Within r2SCAN, PbSnTe2 (P4/mmm, tetragonal) (+2.4% uniaxial strain along [001]) is found to have an energy relative to the unstrained structure of 6.320 meV/atom and a uniaxial stress σ (positive in tension) of 2.418 GPa.
Within SevenNet-l3i5 (machine-learned potential), ordered In0.5Al0.5P0.5Sb0.5 (R3m, rhombohedral) (+2% biaxial strain in the (0001) plane, other dimensions held) is found to have an energy relative to the unstrained structure of 7.915 meV/atom and an average of the two in-plane principal stresses (tension taken as positive) of 2.135 GPa.
Within MACE-MPA-0 (machine-learned potential), Hf2O6PbSr (Pmm2, orthorhombic) (+1.5% biaxial strain in the (001) plane) is found to have an energy relative to the unstrained structure of 5.898 meV/atom and an average of the two in-plane principal stresses (tension taken as positive) of 4.311 GPa.
Within PET-MAD-S 1.6 (machine-learned potential), a sheet of MoReSe3S (+2.4% uniaxial strain along a shortest lattice vector) is found to have an energy relative to the unstrained structure of -7.922 meV/atom and a 2D uniaxial stress σ (positive in tension) of -0.257 N/m.
Within PET-OMat-S (machine-learned potential), FeNi6Pt (Fm-3m, cubic) (-1.5% biaxial strain in the (001) plane) is found to have an energy relative to the unstrained structure of 4.305 meV/atom and an average of the two in-plane principal stresses (tension taken as positive) of -4.055 GPa.
Within SevenNet-0 (machine-learned potential), FeMn2Pd3 (Cmmm, orthorhombic) (+3.6% shear strain between [100] and [001]) (remark: doubtful: it relaxed to a cell whose proportions differ from the given one's by over 8%) is found to have an energy relative to the unstrained structure of 5.537 meV/atom and a σ_shear of 3.794 GPa.
ordered Cs0.25K0.75HgSb (P2/m, monoclinic) (+1.5% uniaxial strain along [100]) was studied in PET-OMat-S (machine-learned potential), where its energy relative to the unstrained structure equals 1.264 meV/atom and its uniaxial stress σ (positive in tension) equals 0.714 GPa.
Within SevenNet-0 (machine-learned potential), rosiaite-type CaO6Sb2 (+2.25% uniaxial strain along [1-100]) is found to have an energy relative to the unstrained structure of 3.435 meV/atom and a uniaxial stress σ (positive in tension) of 3.566 GPa.